Within DFT-r2SCAN, monoclinic HfSnGe4Si2O16 in Cm, #8 (-1% (100) biaxial strain) is found to have a unit-cell edge length a of 8.974 Å, a lattice parameter b of 5.761 Å, a c-axis lattice parameter of 9.863 Å, a ρ_calc of 6.532 g/cc, an average nearest-neighbor distance of 1.851 Å and a shortest bond length from Ge to its first coordination sphere of 1.872 Å.

Within DFT-PBEsol, trigonal In2PSb in P3m1, #156 (remark: without LO-TO splitting) is found to have a maximum zone-center phonon frequency (no LO-TO splitting) of 295 1/cm.

orthorhombic PbGe9 in Imm2, #44 (-4.5% strain along [100], no Poisson relaxation) was studied in PET-OMAD-S (machine-learned potential), where its energy difference ΔE with respect to the unstrained lattice equals 16.62 meV per atom and its uniaxial normal stress (compression negative) equals -5.027 GPa.

Within PBE+U, rhombohedral Gd2Mn12Co5 in R-3m, #166 is found to have a ΔHf of 0.04 eV atom⁻¹.

Within DFT (LDA), RuPdGe2 in P21 is found to have a ΔHf of -0.33 eV atom⁻¹.

Within MS2, WVC2 in P3m1 (remark: doubtful: it includes the strain energy of another functional's geometry) is found to have a ΔHf of 0.41 eV atom⁻¹.

tetragonal Ga2S2Te in I4/mmm, #139 was studied in rSCAN (remark: doubtful: it includes the strain energy of another functional's geometry), where its ΔHf equals -0.03 eV atom⁻¹.

Within DFT-PBE, tetragonal LaYSc2O6 in P4/mmm, #123 (remark: doubtful: it includes the strain energy of another functional's geometry) is found to have a ΔHf of -3.19 eV atom⁻¹.

A freestanding sheet of Sn2Ge2S3Te was studied in DFT (LDA), where its calculated energy band gap equals 0.33 eV.

orthorhombic MgZnSn4O10 in Amm2, #38 (+1% (001) biaxial strain) was studied in DFT-r2SCAN, where its electron band mass equals 0.27 mₑ.

orthorhombic SnSiO4 in Cmmm, #65 (+1% (010) biaxial strain) was studied in r2SCAN+rVV10, where its calculated energy band gap equals 2.76 eV.

cubic calcium fluoride in Fm-3m, #225 (uniaxially strained by +1% along [001]) was studied in DFT-PBE, where its energy difference ΔE with respect to the unstrained lattice equals 0.408 meV per atom and its uniaxial normal stress (compression negative) equals 1.353 GPa.

Within SevenNet-0 (machine-learned potential), LiRuN in P63mc (+0.8% biaxial strain in the (0001) plane) is found to have an energy difference ΔE with respect to the unstrained lattice of 0.521 meV per atom and a mean in-plane stress (negative in compression) of 0.810 GPa.

delafossite silver aluminate in R-3m, #166 was studied in DFT-PBE, where its lowest Γ-point phonon frequency excluding acoustic modes (imaginary reported as negative) equals -63.02 1/cm, its relative permittivity εr (electronic contribution, averaged over directions) equals 5.860 and its n∞ (orientational average) equals 2.421.

Within DFT-PBE, rhombohedral InAlO3 in R32, #155 (at the lattice parameters of InGaO3) is found to have an average nearest-neighbor distance of 2.036 Å and an average nearest-neighbor distance at the 6-coordinate Al site of 2.016 Å.

Within DFT-PBEsol, Zn2HfSnO6 in R3 is found to have a unit-cell edge length a of 5.272 Å, a c-axis lattice parameter of 14.19 Å, a ρ_calc of 7.644 g/cc, an average nearest-neighbor distance of 2.002 Å, a shortest bond length from O to its first coordination sphere of 1.983 Å and a longest O bond length in the first coordination shell of 2.318 Å.

L10 TiGa was studied in DFT-PBE (remark: without LO-TO splitting), where its maximum zone-center phonon frequency (no LO-TO splitting) equals 259 1/cm.

trigonal Zn2NCl in P3m1, #156 (+3% (0001) biaxial strain) was studied in SevenNet-0+D3(BJ) (machine-learned potential) (remark: without LO-TO splitting), where its maximum zone-center phonon frequency (no LO-TO splitting) equals 549 1/cm.

Within GFN1-xTB (tight binding), rhombohedral SnSi6Ge7 in R3, #146 (+0.8% (0001) biaxial strain) is found to have an energy difference ΔE with respect to the unstrained lattice of 1.399 meV per atom and a mean in-plane stress (negative in compression) of 1.173 GPa.

Within DFT-PBE, AlIn3O6 in R3 (-0.8% biaxial strain in the (0001) plane) is found to have a strain component in the direction normal to (0001) of 0.699 %.

Within DFT-PBEsol, monoclinic Al5P2As3 in Cm, #8 is found to have a directionally averaged hole effective mass (harmonic mean) of 0.281 mₑ.

NbZr2O6 in Immm was studied in SevenNet-0 (machine-learned potential), where its ΔHf equals -2.96 eV atom⁻¹.

Within PET-OMAD-S (machine-learned potential), RbLaTa2O7 in P4/mmm (+1% biaxial strain in the (110) plane) is found to have an energy difference ΔE with respect to the unstrained lattice of 1.253 meV per atom and a mean in-plane stress (negative in compression) of 1.253 GPa.

Within DFT-PBEsol, cubic GdLaNi4 in F-43m, #216 (at the lattice parameters of GdLaPt4) (remark: doubtful) is found to have a DOS within ~0.2 eV of EF of 0.561 states/eV per atom and a spin polarization around the Fermi energy of -2.39 %.